Simulation summary

| compound | space group | method | shortest distance between zinc and a neighbouring atom [Å] |
|---|---|---|---|
| zinc germanium dinitride | P21/c | GGA-PBE | 2.002 |
| MgZnO2 | Cm | GGA-PBE | 2.000 |